Calculated properties

When TiNb2Co9 (space group Cmmm) is calculated with PET-OMat-S (machine-learned potential), the bulk modulus B_0 is 203 GPa.